{"compound": "rhombohedral Sn2O3", "space_group": "No. 148", "system": "ε_biax = +2.4% in the (0001) plane, all other strains zero", "method": "r2SCAN+rVV10", "energy relative to the unstrained structure [meV per atom]": 12.29, "mean in-plane stress σ∥ (positive = tensile) [GPa]": 4.671}
{"compound": "orthorhombic Mg2Be3S4Se", "space_group": "No. 44", "method": "PET-MAD-S 1.6 (machine-learned potential)", "Voigt–Reuss–Hill shear modulus [GPa]": 37.13, "Young's modulus (Voigt–Reuss–Hill average) [GPa]": 95.42, "Hill-averaged Poisson ratio": 0.285, "speed of sound (longitudinal, polycrystalline) [km/s]": 6.889, "transverse elastic wave velocity in the polycrystal [km/s]": 3.778, "Debye temperature from elastic constants [K]": 478.0}
{"compound": "CdTiTeO6", "space_group": "P312", "method": "DFT (PBEsol)", "lowest zone-center optical phonon frequency (negative if imaginary) [1/cm]": 79.04, "mean electronic dielectric constant ε∞": 5.001, "n_avg (long-wavelength limit, mean over directions)": 2.236, "ne − no": -0.331}
{"compound": "triclinic In5GaAl2O12", "space_group": "No. 1", "system": "under biaxial strain of +1% in the (100) plane", "method": "DFT (r2SCAN)", "mean atomic volume [Å3/atom]": 11.6}